Calculated properties

bixbyite In2O3 (Ia-3), Tc on In's site, charge +2, spin 1, on the In site with 6 O at a mean 2.19 Å, about C2 symmetry, nucleus: Tc with 6 O at 1.90 to 2.13 Å, part of the defect and with the most spin by PBEsol on HSE06 geometries (remark: transition-metal guests' couplings missed their lab check; the orbital term is left out, and may be large) => isotropic ⁹⁹Tc hyperfine coupling a -179 MHz, ⁹⁹Tc dipolar hyperfine constant b (A∥ = a + 2b) 37.6 MHz